According to DFT-r2SCAN, ZrPt9In2 (space group P4/mmm, no. 123) has a Zr 4d contribution to N(E_F) in states per eV per Zr atom of 0.18, a Pt 5d contribution to N(E_F) in states per eV per Pt atom of 0.66, an In 5s contribution to N(E_F) in states per eV per In atom of 0.045 and an In 5p contribution to N(E_F) in states per eV per In atom of 0.053. According to DFT-r2SCAN, SrHg2F8 (space group I422, no. 97) has a Hg-projected spin moment magnitude from a calculation with spin-orbit coupling of 0.33 μ_B and a F-projected spin moment magnitude from a calculation with spin-orbit coupling of 0.16 μ_B.